cubic PtPdAl2 in Fm-3m, cubic by DFT (PBEsol) → B_0 188 GPa
Ca2GeSi in Amm2 by PET-MAD-S 1.6 (machine-learned potential) → B_0 48 GPa
hexagonal W2GeC in P63/mmc, hexagonal by optB88-vdW → B_0 222 GPa
tetragonal Lu2ZrIn in P4/mmm, tetragonal by DFT (PBEsol) → B_0 71 GPa
rhombohedral thallium indium sulfide in R3m, rhombohedral by DFT (PBEsol) → B_0 54 GPa
monoclinic Au2CdSnS3Se in Cm, monoclinic by PET-MAD-S 1.6 (machine-learned potential) → B_0 42 GPa
rhombohedral PdAl in R-3m, rhombohedral by DFT (PBEsol) → B_0 171 GPa
SrCaNI in P-6m2 by PET-OMat-S (machine-learned potential) → B_0 45 GPa
orthorhombic AlIn3AsSb3 in Pmm2, orthorhombic by PET-OMAD-S (machine-learned potential) → B_0 45 GPa
tetragonal KLiMgTe2 in I-4m2, tetragonal by PET-MAD-S 1.6+D3(BJ) (machine-learned potential) → B_0 20 GPa
SrMgLaIn in P4mm by PET-MAD-S 1.6 (machine-learned potential) → B_0 32 GPa
cubic KBaBi in F-43m, cubic by DFT (PBEsol) → B_0 19 GPa
rhombohedral Ga7P3As3Sb in R3m, rhombohedral by PET-MAD-S 1.6 (machine-learned potential) → B_0 66 GPa
CsAsN2 in Fd-3m by DFT (PBEsol) → B_0 113 GPa
orthorhombic Cs2Ni4Se3S in Amm2, orthorhombic by DFT (PBEsol) → B_0 39 GPa
monoclinic Zn2SnTe3Se in Cm, monoclinic by PET-MAD-S 1.6 (machine-learned potential) → B_0 36 GPa